1. rock-salt ZrN [Fm-3m], dilute W solute: DFT (r2SCAN) (remark: it replaces Zr; with a chemical potential of -2.72 eV for the replaced atom) heat of solution from its element 1.34 eV
2. fluorite CaF2, (Vac_Ca–H_i) defect complex: hybrid DFT (HSE06) (remark: v_Ca–H_i(-3) may not be converged; shallow levels aren't counted) lowest stable charge -3 e
3. ordered W0.5Mo2.5Al [P-4m2, No. 115], (001) face, outermost layer a half layer of Mo, subsurface Mo2Al: DFT (r2SCAN) work function 4.2 eV
4. Pt2PdMgO6 [Cmmm, No. 65], point defect O_i: r2SCAN with HSE06 band edges transition level above valence band (+1/0) 0.45 eV, transition level below conduction band (+1/0) 1.72 eV
5. Mn2Sb3Te [Pm, No. 6], (101) face, outermost layer Sb, subsurface 2 Mn, Sb and Sb: DFT (r2SCAN) work function 4.5 eV
6. Ba2SrTeO6 [R-3], N on O's site: DD-RSH-CAM transition level above valence band (0/-1) 3.74 eV, transition level below conduction band (0/-1) 3.26 eV
7. ZnO, interstitial carbon (C_i) diffusion, wurtzite, +4 charge state: CCSD(T) embedded in RPA+ (remark: this method missed its lab check) migration barrier (within the (0 0 1) plane) 1.52 eV
8. AlLaO3, interstitial tungsten (W_i) diffusion, rhombohedral, +2 charge state, unpaired electrons: 2: RPA+ on r2SCAN's orbitals (remark: If the spin changes on the way, to 0 unpaired electrons, the barrier in r2SCAN could be as low as 1.05 eV, or lower if opposite spins part; If the spin changes on the way, to 0 unpaired electrons, the barrier in HSE06 could be as low as 1.02 eV, or lower if opposite spins part; this method missed its lab check) migration barrier (along [1 2 -1]) 1.72 eV